Calculated properties

Q: What does r2SCAN+rVV10 give for a C atom (in CHO2; bonded to H and 2 O) of reacted HCOOH (split into CHO2 (on Hf) and H (on O)) on monoclinic HfO2(001) hydroxylated to 7.6 bridged OH groups/nm² (at a coverage of 0.95/nm²) (remark: other products may be lower)?
A: The d(C–H) is 1.10 angstrom, the minimum bond distance r_min(C–O) is 1.24 angstrom, the distance from C to its farthest bonded O neighbor is 1.27 angstrom and the z coordinate relative to the highest non-hydrogen atom of the slab without adsorbate is 1.9 angstrom.

Q: What does r2SCAN molecular dynamics give for the recoil ejection of TiF from the surface of initially adsorbate-free TiN(100) slab with F added at an areal density of 1.4 nm⁻² (individual trajectory after a 8.762 eV surface-normal kick toward the vacuum on TiF as a whole, linked to the slab by 5 Ti–N bonds, its Ti located 1.83 Å below the uppermost atom, 0.71 nm² cell at 0 K)?
A: The atomic-sphere magnetic moment of the TiF group at t = 149.82 fs is 1.97 μB.

Q: What does HSE06//r2SCAN+rVV10 give for initially bare 4H-SiC(11-20), after adsorbing 7.5 S per nm² (1.07 nm² cell) (remark: r2SCAN+rVV10 missed its lab check on level shifts)?
A: The E_HOMO of the slab's top half (vs. vacuum level) is -6.12 eV and the E_CBM − E_vac for the slab's top half is -3.59 eV.

Task: estimate the DFT-PBEsol result for the band of the bend of OH bonded to Hf and Si (one mode per cell) at the reacting site after the step B-O-H* + HfCl4 → B-O-HfCl3* + HCl (earlier: BCl3 binds at O-H and loses Cl as HCl, then H2O replaces the grafted group's Cl with OH, releasing HCl (twice)) on low-cristobalite SiO2(101) (single-silanol coverage: 4.9 nm⁻²) (cell covering 1.6 square nanometres) (remark: not checked against measurements; the product may have lower forms; rough, from few k-points).
Answer: absolute IR intensity A per cell (E ∥ surface, both directions summed) 100 km/mol

Q: What does PBEsol (partly with r2SCAN force constants) + T-matrix give for a magnesium-on-indium substitution in bixbyite indium oxide in No. 206 (In site with C2 symmetry, charge state -1) (remark: not checked against measurements; the defect's scattering is probably a little low; a charged defect's resonance can depend on the cell's size)?
A: The lowest resonance frequency of phonon scattering from scattering phase shifts, sharp and broad resonances alike is 4.6 THz.

Task: estimate the hybrid DFT (HSE06) result for Li on Ga's site next to Si on Ga's site in wurtzite GaN in P63mc (charge 0, spin 1/2, about Cs symmetry, nucleus: Ga with 4 N at 1.95 Å, 4.37 Å from the atom with the most spin, mean of 2 alike).
Answer: ⁶⁹Ga nuclear quadrupole coupling eQV_zz/h 2.00 MHz, η_Q 0.75, Voronoi spin population of the atom 0.001 electrons and d-orbital spin population in the atom's PAW sphere 0.001 electrons

Task: estimate the LAK on r2SCAN geometries result for an O atom (neighbours Ga at 1.82 Å (which has 4 O), Ga at 1.87 Å (4 O), In at 2.27 Å (6 O); 2.66 Å from the defect) at an O vacancy (charge +2; the missing O was bonded to 2 Ga and 1 Zn; nearest metals Ga at 2.5 Å, Zn at 2.7 Å, Ga at 2.7 Å, Ga at 2.9 Å and Ga at 3.1 Å) in a-InGaZnO (In:Ga:Zn = 1:2:1) (remark: such values missed their lab check; a learned potential made the glass).
Answer: C_Q(¹⁷O) 4.84 MHz and asymmetry parameter η of the electric field gradient tensor 0.50

Q: What does DD-r2SCAN give for a gallium-on-hafnium substitution adjacent to a tantalum-on-hafnium substitution in ordered Hf0.5Zr0.5O2 in No. 7 (chemically ordered alloy, most stable configuration at every charge state) (remark: not checked against measurements)?
A: The (−/0) charge transition level above the VBM is 5.31 eV, the pressure dependence of the (0/-1) level above E_V, d(E_T − E_V)/dP is 19 meV/GPa and the d(E_C − E_T)/dp, 0/-1 level is -5 meV/GPa.

Q: What does rev-vdW-DF2 give for an ordered monolayer of the thiol C7H8S (R-SH → RS* + ½ H2, R = benzyl) on bare Ir(111) surface (remark: not checked against measurements; a thicker slab probably binds a little more strongly; a small difference, which magnifies errors)?
A: The differential reaction energy per molecule from 3.93 to 4.49 molecules/nm² (negative = favorable) is -1.1 eV and the differential reaction energy per molecule from 4.49 to 5.24 molecules/nm² (negative = favorable) is -1.6 eV.

Task: estimate the r2SCAN+rVV10 result for an N atom (in C12H29N3Ta; bonded to 2 C and Ta; one of 2 alike) of reacted Ta(NtBu)(NEt2)3 (split into C12H29N3Ta (on Si) and C4H10N (on Si)) on clean Si(100)-p(2×2) with buckled dimers (at a coverage of 0.42/nm²) (remark: other products may be lower).
Answer: minimum bond distance r_min(N–C) 1.46 angstrom, distance from N to its farthest bonded C neighbor 1.48 angstrom, d(N–Ta) 1.97 angstrom and z coordinate relative to the highest non-hydrogen atom of the slab without adsorbate 2.6 angstrom

Task: estimate the ωB97X-D3(BJ) result for a ligand-exchange intermediate for Co(CH2CHCH2)(CO)3(g) + SiCl4(g) → CoCl(CO)3(g) + SiCl3CH2CHCH2(g) (singlet state, reacting bonds present: old Co–C and new Co–Cl only).
Answer: Si-C bond distance (bond that forms during the reaction) 2.85 angstrom and Si-C MBO (bond formed on reaction) 0.09

Task: estimate the rev-vdW-DF2 result for dissociative splitting of N2(ads) to 2 N(ads) over Si-terminated Mo5Si3 (110) (remark: not checked against measurements).
Answer: energy of reaction with all species adsorbed separately -1.48 eV

Q: What does LAK on r2SCAN geometries give for a Zn atom (bonded to 4 O; to 3 O without the defect; 3.23 Å from the defect) at interstitial H (charge -1; as a hydroxyl; nearest metals Zn at 2.4 Å, Zn at 2.5 Å, Zn at 2.6 Å, Zn at 2.6 Å and Ga at 3.2 Å) in non-crystalline Ga-Zn oxide of metal composition Ga:Zn = 1:2 (remark: such values missed their lab check; a learned potential made the glass; metals trap two of the electrons, and in HSE06 such forms are almost never as stable as charge +1; includes a lasting rearrangement of the glass)?
A: The C_Q(⁶⁷Zn) is 38.9 MHz.

Q: What does optB88-vdW//rev-vdW-DF2 give for the reaction Al(CH3)* + H* → Al* + CH4* on Al/Cu-terminated η2-CuAl(001) (axes b < c < a) (remark: the same calculation in rev-vdW-DF2 missed its lab check; a lower minimum lies just before the saddle)?
A: The E_TS − E_IS, with the reactants adsorbed separately as the initial state is 1.50 eV.

Q: What does r2SCAN+rVV10 on r2SCAN geometries give for interstitially incorporated La in amorphous MgSiO3 (q = 0, average of the lowest-energy sites of the cells) (remark: not checked against measurements; a learned potential made the glass; charge or spin leaves the guest in some cells; the glass settled further in some cells)?
A: The solution energy with bulk lanthanum as the reference state is -0.38 eV and the dissolution energy with respect to a free La atom is -4.59 eV.

Q: What does r2SCAN+rVV10//rev-vdW-DF2 give for ligand dissociation on Si/Ti-terminated Ti5Si3(0001) (*Ti(cyclo[CCHCHCHCHCH])(C6H6) → *Ti(C6H6) + *cyclo[CCHCHCHCHCH]) (remark: this method puts whole depositions too far uphill; run without spin, with rev-vdW-DF2's change with spin added; the program warned about an electronic state)?
A: The energy of reaction with all species adsorbed separately is 0.27 eV.

Q: What does r2SCAN + T-matrix and Boltzmann transport give for a cerium-on-zinc substitution in indium gallium zinc oxide in No. 160 (modeled as ordered, 1 x 10^20 defects per cm^3 of charge +2, ignoring phonon scattering by free carriers, mean over all directions) (remark: this method missed its lab check on dopants that give free carriers; the defect's scattering is probably a little low; the real, disordered material conducts heat much less well)?
A: The κ_lat(200 K) is 20.3 W m⁻¹ K⁻¹, the κ_lat(400 K) is 10.8 W m⁻¹ K⁻¹ and the κ_lat(600 K) is 7.51 W m⁻¹ K⁻¹.

Q: What does rev-vdW-DF2 give for N2H4* → NH2NH* + H* on Rh(111) with 2.5 Me-amd per nm² (1.57 nm² cell, Me-amd: N,N'-dimethylacetamidinate) (remark: not checked against measurements)?
A: The energy of reaction with all species adsorbed separately is -0.40 eV.

Q: What does hybrid DFT (HSE06) give for an extra hydrogen atom in an interstitial position near the (001) Si/SiO2 boundary (atomistic model 2) (Δz = 1.1 Å into Si from interface 1, 2 Si bonded in the +1 state, 1 Si in the -1 state) (remark: one site in one model; shallow levels aren't counted; includes a wider rearrangement of the stack; its depth differs with its charge)?
A: The stable charge state at the Si VBM is 1 e and the equilibrium defect charge for the Fermi level at E_C of Si is -1 e.

Q: What does LAK on r2SCAN geometries give for a Zn atom (bonded to 4 O; to 5 O without the defect; 2.57 Å from the defect) at an O vacancy (charge +2; the missing O was bonded to 1 In and 3 Zn; nearest metals Zn at 1.9 Å, Zn at 2.1 Å, In at 2.5 Å, Zn at 2.6 Å and Zn at 3.1 Å) in a-InGaZnO (In:Ga:Zn = 2:1:3) (remark: such values missed their lab check; a learned potential made the glass)?
A: The C_Q(⁶⁷Zn) is 18.9 MHz.

Q: What does binary-encounter-Bethe (BEB) theory on G0W0 levels//ωB97X-D3(BJ) give for gaseous ClO2F (name: fluorodioxochlorine) (remark: not checked against measurements)?
A: The electron-impact total ionization cross section (TICS) at 200 eV is 5.96 Å², the electron-impact total ionization cross section (TICS) at 500 eV is 3.83 Å² and the electron-impact total ionization cross section (TICS) at 1000 eV is 2.41 Å².

Task: estimate the HSE06-D3(BJ)//r2SCAN+rVV10 result for the ligand transfer F* + TiBr4 → Br* + TiFBr3, which hands Br to a top La atom (originally bonded to 9 F) on (0001) LaF3 surface (simulation cell with a 1.33 nm² cross-section parallel to the surface) (remark: not checked against measurements).
Answer: initial-state adsorption energy E_ads (negative values indicate binding) -1.53 eV

Task: estimate the DD-r2SCAN result for a carbon-on-lanthanum substitution in hexagonal lanthanum oxide (M_tot = 2 μ_B at q = -3, M_tot = 1 μ_B at q = -4) (remark: the same atoms are lower as another defect; such values missed their lab check).
Answer: relaxation energy in charge state -3, from the equilibrium geometry of charge state -4 1.07 eV, HR factor, q = -3, starting at the q = -4 geometry 37, effective phonon frequency ħΩ for charge state -3 in the -3/-4 configuration coordinate diagram 23 meV, relaxation energy in charge state -4, from the equilibrium geometry of charge state -3 1.05 eV, HR factor, q = -4, starting at the q = -3 geometry 34 and effective phonon frequency ħΩ for charge state -4 in the -3/-4 configuration coordinate diagram 26 meV

Q: What does DFT-PBEsol give for Y-substituted polar orthorhombic HfO2 with Y on 6.25% of cation sites and 1.56% of the O sites vacant to compensate it ((111)-oriented film at 0% epitaxial strain, biaxial, one Hf30Y2O63 special quasirandom structure, uniform switching through the Pbcm phase, oxygen ions passing through the cation planes) (remark: not checked against measurements)?
A: The energy barrier for polarization reversal is 165.1 meV per formula unit, the E_reversed − E_initial (dopants fixed in place) is 2.9 meV per formula unit and the switched charge density along c divided by two (P_s) is 67.1 μC cm⁻².